- CaPtP in P63/mmc, (10-12) surface: r2SCAN+rVV10 WF 4.04 eV